First-principles data

Crystal	Symmetry	System	Functional	Mean outward shift of the defect site's first shell of neighbours [Å]	Largest shift of a host atom [Å]
W2TiSi2C5	P3m1	neutral vacant Si site (site 2 of 2), 40-atom supercell	r²SCAN	0.254	0.347
MgCdZn4Te6	P3m1	neutral vacant Te site (site 1 of 6), 48-atom supercell	r²SCAN	-0.367	0.669
HfSnS2	R-3m	neutral vacant Sn site, 36-atom supercell	PBEsol	-0.002	0.146
GaBPSb	Cm	neutral Sb vacancy (site 2 of 3), 24-atom cell	r²SCAN	-0.080	0.612
V8GaC4	P-1	neutral Ga-on-vanadium antisite (site 1 of 4), 26-atom supercell	r²SCAN	0.066	0.099
MgRh4Zn3	R-3m	neutral vacant Zn site (site 2 of 2), 32-atom supercell	r²SCAN	-0.045	0.118
Sb2Se	P-3m1	neutral Sb-on-Se antisite (6-fold site), 36-atom supercell	r2SCAN+D3(BJ)	0.036	0.246
Ru15Rh	Amm2	neutral vacant Ru site (site 1 of 11), 48-atom supercell	r²SCAN	-0.014	0.041
CsPd2F5	C2/c	neutral F vacancy (site 2 of 2), 32-atom cell	r²SCAN	-0.450	1.220
Ir2CuZn	P4mm	neutral Zn-on-Ir antisite (next to 8 Ir and 4 Zn), 32-atom supercell	r²SCAN	0.006	0.033
SnGe5	Cm	neutral vacant Sn site (site 2 of 2), 36-atom supercell	r²SCAN	-0.425	0.605
Zr3Co8Ni	Cm	neutral Co vacancy (site 3 of 4), 36-atom cell	r²SCAN	-0.015	0.095